Calculated properties

| Crystal | Symmetry | System | experiment | Theory | Remark | Result |
|---|---|---|---|---|---|---|
| MoWS₄ | Cm, monoclinic | sheet, 1 layer | - | r2SCAN+rVV10 | doubtful: it includes the strain energy of another functional's geometry | formation energy -0.9 eV/atom |
| monoclinic AlGaO₃ | C2/m, monoclinic | (110) face, 11.6 Å film | - | HSE06@PBE | - | IP 7.2 eV |
| Pd₃PtSiGe₃ | Pm, monoclinic | neutral silicon monovacancy (VSi), 32-atom cell | - | DFT-PBE | - | mean outward relaxation of the nearest neighbours around the defect 0.090 Å; maximum host-atom displacement 0.157 Å |
| hexagonal rhenium diboride | P6₃/mmc, hexagonal | carbon replacing boron (CB), 1 in 16 | - | rSCAN | doubtful: it includes the strain energy of another functional's geometry | energy of substitution 1.6 eV |
| WMoS2Te2 | Cm | - | - | PET-MAD-S 1.6+D3(BJ) (machine-learned potential) | - | formation energy -0.5 eV/atom |
| 4H-SnSe2 | P63mc | sheet, 1 layer | bulk SnSe2 (CdI2 type, P-3m1): smallest direct gap = 1.97 eV (single crystal, 77 K, allowed direct transitions, optical absorption edge) | DFT-HSE06 | - | theoretical direct band gap 1.795 eV |
| Al₂PSb | P-4m2, tetragonal | neutral phosphorus monovacancy (VP), 32-atom cell | - | revPBE+D3(BJ) | - | theoretical energy gap between occupied and unoccupied states 0.000 eV |
| wurtzite gallium(III) arsenide | - | - | GaAs (F-43m): band gap = 1.42 eV (298 K, direct) | RPBE | - | theoretical direct band gap 0.344 eV |